Within HISS, RuPdZn₂ in #225 is found to have a lowest ω_opt(Γ) (< 0 if imaginary) of 186.0 cm-1. TaNiGe in #186 was studied in PBEsol, where its single-crystal elastic constant C33 equals 277.8 GPa, its single-crystal elastic constant C44 equals 93.99 GPa, its unscreened plasma energy averaged over polarisation directions equals 2.719 eV, its in-plane Drude plasma frequency equals 1.480 eV, its bare c-axis plasma frequency ω_p,c equals 4.219 eV and its (ρλ)_avg over directions equals 21.97 10⁻¹⁶ Ω m². Pb₇S₅Se₂ in #166 was studied in PET-OMAD-S (machine-learned potential) (remark: without LO-TO splitting), where its highest phonon wavenumber at q = 0 (without LO–TO splitting) equals 216 cm-1. Within r2SCAN+rVV10, Ge₂BiNbO₆ in #146 is found to have a heat of formation of -1.70 eV atom⁻¹.